{"compound": "a free-standing (001) film of 6 cation layers cut from monoclinic (P21/c) HfO2", "system": "2×1 cell, bare, doped with 1 Ce for Hf per 53 Å² cell, dopants in the outermost cation layer", "method": "LDA on r²SCAN+rVV10 geometries", "remark": "the same calculation in r2SCAN+rVV10 missed its lab check", "segregation energy of cerium relative to the middle of the film, negative if favourable [eV per Ce]": -1.317}